RhPt5In2 [Pbam] was studied in r2SCAN, where its mean density of states in a window of roughly ±0.4 eV centred on E<sub>F</sub> equals 0.743 states/eV per atom. Within HSE06, a neutral interstitial H atom (H<sub>i</sub>) in Ti<sub>5</sub>C<sub>3</sub>P<sub>2</sub> [R-3m] (40-atom simulation cell) is found to have a mean density of states in a window of roughly ±0.4 eV centred on E<sub>F</sub> of 0.282 states/eV per atom. Within HSE06, a Pb-on-Sn substitution (PbSn) in PtCuZn<sub>3</sub>Sn<sub>2</sub> [P6<sub>3</sub>/mmc] (substitution level 1/12) is found to have a mean density of states in a window of roughly ±0.4 eV centred on E<sub>F</sub> of 0.221 states/eV per atom. A vanadium-on-Nb substitution in Nb<sub>2</sub>In [I4/mmm] (substitution level 1/18) was studied in HSE12s, where its mean density of states in a window of roughly ±0.4 eV centred on E<sub>F</sub> equals 0.594 states/eV per atom. An Ir-on-Co substitution (IrCo) (4-fold site) in MgCo<sub>6</sub>AsP<sub>3</sub> [P-6m2] (substitution level 1/18) was studied in PBEsol, where its mean density of states in a window of roughly ±0.4 eV centred on E<sub>F</sub> equals 0.606 states/eV per atom. A Zn-on-Si substitution (Zn<sub>Si</sub>) (site 2 of 3) in La<sub>2</sub>VPt<sub>3</sub>Si<sub>4</sub> [P-4m2] (substitution level 1/16) was studied in PBEsol, where its mean density of states in a window of roughly ±0.4 eV centred on E<sub>F</sub> equals 0.599 states/eV per atom, its spin polarization near the Fermi level equals 14.47 % and its maximum local spin moment equals 1.091 μ_B. Within r2SCAN, a neutral Si vacancy defect (VSi) in Y<sub>3</sub>PdZn<sub>3</sub>Si<sub>2</sub> [P31m] (27-atom simulation cell) is found to have a mean density of states in a window of roughly ±0.4 eV centred on E<sub>F</sub> of 0.426 states/eV per atom. Within BEEF-vdW, ScCu<sub>4</sub>ZnAl<sub>2</sub> [P4/mmm] is found to have a mean density of states in a window of roughly ±0.4 eV centred on E<sub>F</sub> of 0.396 states/eV per atom. Within BLYP, a Zr-on-Ti substitution (ZrTi) in Cu3Au-type TiIr<sub>3</sub> (substitution level 1/8) is found to have a mean density of states in a window of roughly ±0.4 eV centred on E<sub>F</sub> of 0.748 states/eV per atom. Within r2SCAN+SOC, a neutral Te interstitial in Hf3PTe3 [P21/m] (28-atom cell) is found to have a mean density of states in a window of roughly ±0.4 eV centred on E<sub>F</sub> of 0.351 states/eV per atom. Pb substituting for In (5-fold site) in SrMgIn3 [I-4m2] (1 in 15) was studied in HSE12s, where its mean density of states in a window of roughly ±0.4 eV centred on E<sub>F</sub> equals 0.260 states/eV per atom. A neutral Rh-on-Ru antisite defect (RhRu) in RuRhCo [P3m1] (27-atom simulation cell) was studied in r2SCAN, where its mean density of states in a window of roughly ±0.4 eV centred on E<sub>F</sub> equals 1.139 states/eV per atom, its spin polarization near the Fermi level equals -16.63 % and its maximum local spin moment equals 2.027 μ_B. Within TM, Ag substituting for Au in LaAuAs [P63/mmc] (1 in 8) is found to have a mean density of states in a window of roughly ±0.4 eV centred on E<sub>F</sub> of 0.652 states/eV per atom. Within v2-sregTM, LaRhGa<sub>5</sub> [P4/mmm] is found to have a mean density of states in a window of roughly ±0.4 eV centred on E<sub>F</sub> of 0.344 states/eV per atom. A neutral Rh vacancy defect (VRh) in Mg<sub>2</sub>NbRh<sub>4</sub>In [P4/mmm] (32-atom simulation cell) was studied in HSEsol, where its mean density of states in a window of roughly ±0.4 eV centred on E<sub>F</sub> equals 0.290 states/eV per atom. Within PBEsol, Sb substituting for Sc in ScZrS [P4/nmm] (1 in 8) is found to have a mean density of states in a window of roughly ±0.4 eV centred on E<sub>F</sub> of 0.688 states/eV per atom.